At the r2SCAN+rVV10 level, palladium phosphide sulfide in Pbcn, no. 60 shows a shear modulus of 33 GPa and a Young's modulus of 85 GPa. At the DFT (r2SCAN) level, CoNiSi4 in R-3m, no. 166 shows a shear modulus of 88 GPa and a Young's modulus of 228 GPa. At the DFT (r2SCAN) level, SiB4O8 in C2, no. 5 shows a shear modulus of 148 GPa and a Young's modulus of 352 GPa. At the DFT (PBEsol) level, Sc3O4 in Pm-3m, no. 221 shows a shear modulus of 121 GPa and a Young's modulus of 300 GPa. At the DFT (r2SCAN) level, ScMnCo2Si2 in P21/m, no. 11 shows a shear modulus of 98 GPa and a Young's modulus of 241 GPa. According to r2SCAN+rVV10, HfWTe in P4/nmm has a shear modulus of 48 GPa and a Young's modulus of 119 GPa. According to DFT (r2SCAN), MgMnV(BO3)2 in Pnn2, no. 34 has a shear modulus of 64.8 GPa and a Young's modulus of 169 GPa. According to DFT (r2SCAN), Fe3Sn in Pm-3m, no. 221 has a shear modulus of 67 GPa and a Young's modulus of 174 GPa. At the r2SCAN+rVV10 level, AgGaSiTe4 in I-4, no. 82 shows a shear modulus of 16 GPa and a Young's modulus of 41 GPa. At the DFT (r2SCAN) level, Hf3CuSi3As3 in P4/nmm, no. 129 shows a shear modulus of 86 GPa and a Young's modulus of 213 GPa. According to DFT (r2SCAN), W5B4C3 in R3m, no. 160 has a shear modulus of 267 GPa and a Young's modulus of 645 GPa. According to DFT (r2SCAN), Sm3O3(PO4) in C2/m has a shear modulus of 48 GPa and a Young's modulus of 126 GPa. According to r2SCAN+rVV10, Cs2Hg3Se4 in Ibam, no. 72 has a shear modulus of 11 GPa and a Young's modulus of 29 GPa. According to DFT (r2SCAN), Tl2TiSi3O9 in P63/m has a shear modulus of 49 GPa and a Young's modulus of 123 GPa. At the r2SCAN+rVV10 level, Ga3Al6Sb5As4 in Imm2, no. 44 shows a shear modulus of 38 GPa and a Young's modulus of 95 GPa. According to DFT (r2SCAN), TiBeB in Imma has a shear modulus of 166 GPa and a Young's modulus of 381 GPa. According to DFT (r2SCAN), Hg2Te in P-3m1, no. 164 has a shear modulus of 6 GPa and a Young's modulus of 17 GPa. At the DFT (r2SCAN) level, ZrSnO4 in Pmn21, no. 31 shows a shear modulus of 98 GPa and a Young's modulus of 255 GPa. At the r2SCAN+U level, ZnPt3O7 in Pmn21, no. 31 shows a shear modulus of 60 GPa and a Young's modulus of 161 GPa. According to DFT (r2SCAN), ScHf5N5 in C2/m, no. 12 has a shear modulus of 143 GPa and a Young's modulus of 357 GPa. At the DFT (r2SCAN) level, Cd3In2Si2P4S4 in P-4, no. 81 shows a shear modulus of 26 GPa and a Young's modulus of 67 GPa. At the r2SCAN+D4 level, TiSe5 in Cmcm shows a shear modulus of 15 GPa and a Young's modulus of 39 GPa. At the DFT (r2SCAN) level, MgTiTaCuAl4 in Pmm2, no. 25 shows a shear modulus of 82.3 GPa and a Young's modulus of 200 GPa. At the DFT (r2SCAN) level, Mo2CH in R-3m, no. 166 shows a shear modulus of 168 GPa and a Young's modulus of 426 GPa.